First-principles data

RPBE predicts that NH on clean W(110) (coverage 0.88 per nm², intact) (remark: the same calculation in r2SCAN+rVV10 missed its lab check) has an adsorption energy E_ads (negative = exothermic) of -5.55 eV.
RPA@PBEsol//r2SCAN+rVV10 predicts that HCl on a-HfO2 with 6.7 F per nm² (coverage 0.84 per nm², intact) (remark: not checked against measurements; one small patch, and a learned potential made the glass; the surface is metastable, as it has a lower form; at best metastable, as a reacted form is lower in r2SCAN+rVV10) has an adsorption energy E_ads (negative = exothermic) of -0.49 eV.